Task: estimate the rev-vdW-DF2 result for Sc6SnTe10 (R-3m) (+1.5% (0001) biaxial strain).
Answer: calculated band gap 0.3 eV

Q: What does HSE06 give for Al2B2P3As (P3m1)?
A: The calculated band gap is 0.8 eV.